Compound, Symmetry, Method, Result, measured
zinc carbodiimide, "R3m, no. 160", "HSE06, of the electrons alone, at long wavelengths", birefringence 0.429; refractive index n 1.817, -
Tl2SnS3, "C2/m, no. 12", "r²SCAN, of the electrons alone", birefringence 0.105; refractive index n 2.756, -
CdSb2S4, "R-3m, no. 166", "r²SCAN, of the electrons alone, at long wavelengths", birefringence 0.840; refractive index n 3.517, -
Tl2WO4, P-3m1, "r²SCAN, of the electrons alone, at long wavelengths", birefringence 0.007; refractive index n 2.045, Tl2WO4 (phase not stated): refractive index = 2.08 (at 589 nm)
Rb6HgSe4, "P63mc, no. 186", "r²SCAN, of the electrons alone, at long wavelengths", birefringence 0.025; refractive index n 1.972, -
Pb2HgO2I2, "C2/m, no. 12", "r²SCAN, of the electrons alone, at long wavelengths", birefringence 0.250; refractive index n 2.528, -
LiAlF4, Cccm, "r²SCAN, of the electrons alone, at long wavelengths", birefringence 0.014; refractive index n 1.333, -
Na2B2Se7, "C2/c, no. 15", "r²SCAN, of the electrons alone, at long wavelengths", birefringence 0.601; refractive index n 2.388, -
silver(I) iodide, "P63/mmc, no. 194", "r²SCAN, of the electrons alone, at long wavelengths", birefringence 0.031; refractive index n 2.593, "AgI (iodargyrite, P63mc): refractive index = 2.21 (at 589 nm); AgI (iodyrite, P63mc): size of the birefringence = 0.01 (single crystal, at 589 nm)"
Li2SeI6, "C2/m, no. 12", "r²SCAN, of the electrons alone, at long wavelengths", birefringence 1.742; refractive index n 2.702, -
ordered K0.5Li0.5BeF3, "I4, no. 79", "r²SCAN, of the electrons alone, at long wavelengths", birefringence 0.003; refractive index n 1.307, -
RbHgScSe3, "Cmcm, no. 63", "r²SCAN, of the electrons alone, at long wavelengths", birefringence 0.680; refractive index n 2.538, -
antimony(III) sulfide, "P21/m, no. 11", "r²SCAN, of the electrons alone, at long wavelengths", birefringence 0.858; refractive index n 3.336, "Sb2S3 (amorphous): refractive index = 2.943 (at 800 nm, ellipsometry); Sb2S3 (stibnite, Pnma): size of the birefringence = 0.37 (single crystal, at 431 nm, difference of two measured principal indices)"
TlPSe2S, "P42/mnm, no. 136", "r²SCAN, of the electrons alone", birefringence 0.341; refractive index n 2.703, -
RbSbS2, "C2/c, no. 15", "r²SCAN, of the electrons alone, at long wavelengths", birefringence 0.734; refractive index n 2.199, -
3R-ZrCl2, R3m, "r²SCAN, of the electrons alone", birefringence 1.463; refractive index n 2.946, -
KAsF6, R3m, "r²SCAN, of the electrons alone, at long wavelengths", birefringence 0.021; refractive index n 1.343, -
NaLiZnS2, P3m1, "r²SCAN, of the electrons alone, at long wavelengths", birefringence 0.093, -
KAuTe, "Pmma, no. 51", "r²SCAN, of the electrons alone, at long wavelengths", birefringence 0.928; refractive index n 2.339, -
K5Ti3O6F5, P21, "r²SCAN, of the electrons alone, at long wavelengths", birefringence 0.397; refractive index n 1.820, -
Ca5MgP4, "Pmn21, no. 31", "r²SCAN, of the electrons alone, at long wavelengths", birefringence 0.052; refractive index n 2.705, -
LiUO2(BO3), P1, "r²SCAN, of the electrons alone, at long wavelengths", birefringence 0.273; refractive index n 1.959, -
CsLuF4, Cmcm, "r²SCAN, of the electrons alone", birefringence 0.009; refractive index n 1.448, -
Sr2YSbO6, "Fm-3m, no. 225", "r²SCAN, of the electrons alone, at long wavelengths", birefringence 0.000; refractive index n 1.920, -
fluorite-type barium dichloride, -, "r²SCAN, of the electrons alone", birefringence 0.000; refractive index n 1.674, "BaCl2 (α, Pnma): refractive index = 1.736"
CsRbCd2F6, P4/mmm, "r²SCAN, of the electrons alone, at long wavelengths", birefringence 0.002; refractive index n 1.556, -
KSn2SbTe4, R-3m, "r²SCAN, of the electrons alone", birefringence 2.192; refractive index n 4.751, -
LiPO3, Cc, "r²SCAN, of the electrons alone, at long wavelengths", birefringence 0.041; refractive index n 1.457, -
beryllium polyphosphate, "C2221, no. 20", "r²SCAN, of the electrons alone, at long wavelengths", birefringence 0.017; refractive index n 1.483, -
LiTa(BO3)2, "R-3, no. 148", "HSE06, of the electrons alone, at long wavelengths", birefringence 0.207; refractive index n 1.823, -
Nb2TeO7, "P21/c, no. 14", "r²SCAN, of the electrons alone, at long wavelengths", birefringence 0.157; refractive index n 2.342, -
TlBaI3, "P4/nmm, no. 129", "r²SCAN, of the electrons alone", birefringence 0.068; refractive index n 2.092, -